DFT (r2SCAN) run on NbW3 (Fm-3m), no spin finished: crystal density = 16.40 g/cm3, atomisation energy per atom = 7.65 eV atom⁻¹, N(EF) = 0.422 per eV per atom
hybrid DFT (HSE06) run on CsHgFeF6 (F-43m) finished: band gap narrowing due to parallel spin alignment (HSE06) = 0.27 eV, HSE06 electronic gap with all magnetic moments aligned parallel = 3.74 eV
DFT (r2SCAN) run on BiPdSr (Pnma) finished: crystal density = 8.43 g/cm3, atomisation energy per atom = 3.55 eV atom⁻¹, N(EF) = 0.57 per eV per atom
DFT (r2SCAN) run on CaNiGe (Pnma) finished: crystal density = 5.33 g/cm3, energy relative to competing phases = 47 meV atom⁻¹, atomisation energy per atom = 4.08 eV atom⁻¹, N(EF) = 0.63 per eV per atom